When adsorbed HfBr4 on amorphous HfO2 at an OH coverage of 6.7 groups per nm² (adsorbed without dissociation, 0.84/nm²) is calculated with r2SCAN+rVV10 (remark: one small patch, and a learned potential made the glass), the shortest interfacial Br-Hf bond, adsorbate Br to substrate Hf is 2.97 Å, the shortest interfacial Hf-O bond, adsorbate Hf to substrate O is 2.13 Å, the d_min(H···Br) for O-H···Br hydrogen bonds donated by the surface is 2.40 Å and the largest change in d(Br–Hf) from the free to the adsorbed molecule is 0.214 Å.